crystal & space group & system & theory & remark & result \\
\hline
ErPaO4 & P4/mmm & - & DFT (r2SCAN) & - & density 10.14 g/cm³; energy above competing phases -154 meV/atom \\
LaBi₁₆Sc₁₅O₄₈ & R3, no. 146 & - & r²SCANh & with spin-orbit coupling & energy above competing phases 59 meV/atom \\
Bi₄SeS₅ & C2/m, no. 12 & - & DFT (r2SCAN) & - & electronic permittivity by r2SCAN 15.19 \\
Lu2Co3Al & R-3m & (0001) surface, slab: large & DFT (r2SCAN) & - & adsorption energy of O by r2SCAN -2.769 eV \\
Ba₁₅PbCu₃₂O₃₂ & I-4m2, no. 119 & - & hybrid DFT (HSE06) & - & formation energy -1.37 eV per atom \\
BTe & R-3m, no. 166 & - & hybrid DFT (HSE06) & - & computed least direct gap 3.26 eV; computed band gap with spin-orbit coupling 1.83 eV \\
RbPt4Si4 & I4/m & (310) surface & DFT (r2SCAN) & - & surface energy 0.98 J/m² \\
Ca₂Pt₇GaP₃(116) surface & I-4m2, no. 119 & - & RPBE & on (116), next to Ca, P and Pt & energy of O2's fragments side by side in RPBE -4.57 eV \\
FeIr4 & I4/m & - & DFT (r2SCAN) & - & bulk modulus 320 GPa \\
Rb₂CuTaTe₄ & Fddd, no. 70 & - & r²SCAN+rVV10 & - & magnetic moment 0.00 μB per atom \\
RhSb & Pnma, no. 62 & - & DFT (r2SCAN) & - & formation energy -0.52 eV per atom \\
Sr₂TaNb₄O₉ & P4/mmm, no. 123 & - & DFT (r2SCAN) & - & bulk modulus 199 GPa \\